hexagonal CaLaPt4Sn2 in P-6m2, No. 187, neutral Ca self-interstitial (Ca_i), 32-atom host supercell, chemical potentials taken from the elemental phases; r²SCAN+SOC (remark: doubtful: it includes the strain energy of another functional's geometry); formation energy 0.49 eV
trigonal ordered Hf0.5Ti0.5Te2 in P-3m1, No. 164, neutral Hf-site vacancy (VHf), 36-atom host supercell, chemical potentials taken from the elemental phases; rev-vdW-DF2; formation energy 4.30 eV
monoclinic SnGeSe3 in P21/c, No. 14, neutral Ge-on-Sn antisite defect (GeSn), 40-atom host supercell, chemical potentials taken from the elemental phases; SevenNet-0 (machine-learned potential) (remark: doubtful: it includes the strain energy of another functional's geometry); formation energy 0.46 eV
La2Ni3Ga2 in P21/m, neutral Ni-on-Ga antisite, 28-atom cell, from the pure elements; DFT-HSE06 (remark: doubtful: it includes the strain energy of another functional's geometry); formation energy 1.09 eV
tetragonal RuPt2CuAl2 in P-4m2, No. 115, neutral Al self-interstitial (Al_i), 24-atom host supercell, chemical potentials taken from the elemental phases; DFT-PBEsol; formation energy -3.21 eV
Ta2TiSi3C6 in P3m1, neutral Si vacancy (site 1 of 3), 36-atom cell, from the pure elements; DFT-r2SCAN; formation energy 5.83 eV
rhombohedral BeCd4SSe4 in R3m, No. 160, neutral H interstitial (H_i), 40-atom host supercell, chemical potentials taken from the elemental phases; DFT (LDA) (remark: doubtful: it includes the strain energy of another functional's geometry); formation energy 1.33 eV
Ra2ScWO6 in Fm-3m, neutral W-on-Sc antisite, 40-atom cell, from the pure elements; PET-MAD-S 1.6 (machine-learned potential); formation energy 5.89 eV
Ta5NbRh2 in P-4m2, neutral Ta vacancy (site 1 of 2), 32-atom cell, from the pure elements; DFT-r2SCAN; formation energy 3.42 eV
Ga5AlSb6 in Pm, neutral Al-on-Ga antisite (site 4 of 5), 24-atom cell, from the pure elements; DFT-HSE06 (remark: doubtful: it includes the strain energy of another functional's geometry); formation energy -0.06 eV
orthorhombic Sc4AgAl3 in Pmmm, No. 47, neutral Sc-site vacancy (VSc) (next to 2 Ag and 6 Al), 32-atom host supercell, chemical potentials taken from the elemental phases; DFT-HSE06 (remark: doubtful: it includes the strain energy of another functional's geometry); formation energy 1.41 eV
trigonal RuNi2Al3 in P-3m1, No. 164, neutral Al-site vacancy (VAl) (next to 5 Ni and 3 Ru), 36-atom host supercell, chemical potentials taken from the elemental phases; DFT-r2SCAN; formation energy 2.74 eV
trigonal Zn8S5SeTe2 in P3m1, No. 156, neutral Se-on-S antisite defect (SeS) (site 2 of 5), 48-atom host supercell, chemical potentials taken from the elemental phases; mBEEF (remark: doubtful: it includes the strain energy of another functional's geometry); formation energy 0.34 eV
tetragonal ordered CdS0.2Te0.8 in I-4m2, No. 119, neutral Te self-interstitial (Te_i), 30-atom host supercell, chemical potentials taken from the elemental phases; DFT (LDA) (remark: doubtful: it includes the strain energy of another functional's geometry); formation energy 1.54 eV
orthorhombic In2Ga5As2Sb5 in Imm2, No. 44, neutral As-on-Sb antisite defect (AsSb) (next to 4 Ga), 28-atom host supercell, chemical potentials taken from the elemental phases; MACE-MPA-0 (machine-learned potential); formation energy -0.12 eV
monoclinic Mo4SSe4Te3 in Cm, No. 8, neutral S-on-Mo antisite defect (SMo) (next to 2 Se and 4 Te), 24-atom host supercell, chemical potentials taken from the elemental phases; rVV10; formation energy 3.09 eV